DFT results

When a (10-14)-oriented surface of NZP-type BaZr4(PO4)6 (O termination above Zr2O2) is calculated with r2SCAN, the displacement of surface oxygen atoms away from the middle of the slab is 0.08 Å.
When a (010)-oriented surface of barium niobium oxide (BaNb2O6) (space group Pbam) (a half-occupied layer of Ba termination above O) is calculated with r2SCAN, the displacement of surface barium atoms away from the middle of the slab is -0.63 Å.
When the (001) surface of tetragonal BaNi2As2 (space group I4/mmm) (ending in half a plane of Ba over As) is calculated with r2SCAN, the displacement of surface barium atoms away from the middle of the slab is -0.41 Å.
We ran r2SCAN on a (01-12)-oriented surface of strontium niobium oxide (Sr3Nb2O8) (space group R-3m) (O termination above SrO) and found that its displacement of surface oxygen atoms away from the middle of the slab is 0.25 Å.
When a (0001)-oriented surface of 6H-perovskite Ba3YIr2O9 (a half-occupied layer of Y termination above BaO3) is calculated with r2SCAN, the displacement of surface yttrium atoms away from the middle of the slab is -0.21 Å.
When the (111) surface of Sr(SCN)2 (space group C2/c) (ending in S over C) is calculated with r2SCAN, the displacement of surface sulfur atoms away from the middle of the slab is 0.13 Å.
We ran r2SCAN+rVV10 on a (10-1)-oriented surface of chromium tantalum selenide (CrTa2Se6) (space group C2/m) (a half-occupied layer of Se termination above Se, Ta, a half-occupied layer of Se and Cr) and found that its displacement of surface selenium atoms away from the middle of the slab is -0.48 Å.
When a (110)-oriented surface of ZrTiBi intermetallic (space group I4/mmm) (a half-occupied layer of Ti termination above ZrBi) is calculated with r2SCAN, the displacement of surface titanium atoms away from the middle of the slab is -0.70 Å.
When a (010)-oriented surface of platinum nickel germanide (Pt2NiGe) (space group Fmmm) (a half-occupied layer of Pt termination above Ni) is calculated with r2SCAN, the displacement of surface platinum atoms away from the middle of the slab is -0.31 Å.
We ran r2SCAN on a (001)-oriented surface of KBrO4 (space group Pnma) (O termination above O and K) and found that its displacement of surface oxygen atoms away from the middle of the slab is 0.02 Å.
When a (010)-oriented surface of wurtzite-stannite Cu2MnGeSe4 (2 Se termination above 2 Cu) is calculated with r2SCAN, the displacement of surface selenium atoms away from the middle of the slab is 0.07 Å.
When a (110)-oriented surface of pre-perovskite PbTiO3 (Pb termination above O) is calculated with r2SCAN, the displacement of surface lead atoms away from the middle of the slab is -0.22 Å.
When the (100) surface of SrCa(O2)2 (space group C2/m) (ending in O over O and SrCa) is calculated with r2SCAN, the displacement of surface oxygen atoms away from the middle of the slab is 0.01 Å.
We ran r2SCAN on a (010)-oriented surface of LuWO4Cl (space group P-1) (Cl termination above O) and found that its displacement of surface chlorine atoms away from the middle of the slab is 0.19 Å.
When the (100) surface of SrCaPd2Sn4 (space group Amm2) (ending in half a plane of SrPd over Sn) is calculated with r2SCAN, the displacement of surface strontium atoms away from the middle of the slab is -0.13 Å and the displacement of surface palladium atoms away from the middle of the slab is -0.77 Å.
We ran r2SCAN+rVV10 on a (1110)-oriented surface of magnesium mercury cadmium telluride (MgHg2Cd2Te5) (space group I-4m2) (MgHg2Cd2Te5 termination above MgHg2Cd2Te5) and found that its displacement of surface tellurium atoms away from the middle of the slab is 0.23 Å, its displacement of surface cadmium atoms away from the middle of the slab is -0.60 Å, its displacement of surface mercury atoms away from the middle of the slab is -0.62 Å and its displacement of surface magnesium atoms away from the middle of the slab is -0.56 Å.
When a (20-1)-oriented surface of MnTe2S6 (space group C2/m) (2 S termination above S) is calculated with r2SCAN+rVV10, the displacement of surface sulfur atoms away from the middle of the slab is 0.01 Å.
We ran r2SCAN on a (010)-oriented surface of γ′-Cu3Al (a half-occupied layer of CuAl termination above 2 Cu) and found that its displacement of surface aluminum atoms away from the middle of the slab is -0.10 Å and its displacement of surface copper atoms away from the middle of the slab is -0.09 Å.
When a (10-17)-oriented surface of bismuth tin telluride (Bi2SnTe4) (space group R-3m) (Te termination above Bi2SnTe2) is calculated with r2SCAN+rVV10, the displacement of surface tellurium atoms away from the middle of the slab is -0.05 Å.
We ran r2SCAN on a (111)-oriented surface of double perovskite Ba2YNbO6 (a half-occupied layer of Y termination above BaO3) and found that its displacement of surface yttrium atoms away from the middle of the slab is -0.19 Å.
We ran r2SCAN on the (10-2) surface of CsCN5 (space group P21/c) (ending in half a plane of N over N) and found that its displacement of surface nitrogen atoms away from the middle of the slab is 0.25 Å.
When a (100)-oriented surface of trirutile CoTa2O6 (3 O termination above CoTa2) is calculated with r2SCAN+U, the displacement of surface oxygen atoms away from the middle of the slab is 0.08 Å.
We ran r2SCAN on a (001)-oriented surface of iron boride (FeB) (space group Cmcm) (FeB termination above FeB) and found that its displacement of surface iron atoms away from the middle of the slab is -0.10 Å and its displacement of surface boron atoms away from the middle of the slab is -0.02 Å.
When a (112)-oriented surface of silver bismuth copper fluoride (AgBiCu2F8) (space group I422) (F termination above F, F, F and AgBiCu2) is calculated with r2SCAN, the displacement of surface fluorine atoms away from the middle of the slab is -0.09 Å.